First-principles data

Cs2TlUBr6 (Pmmn) by r²SCAN+U → magnitude of the spin contribution to the uranium magnetic moment in the presence of SOC 2.66 μB, total spin moment M_spin with spin–orbit coupling (SOC) 2.90 μB per formula unit